First-principles data

MnVO4·H2O (space group C2/c); r2SCAN meta-GGA; largest atomic moment 3.17 μB; magnetisation 0.00 T; lead of parallel spins over the best other order -23 meV per magnetic atom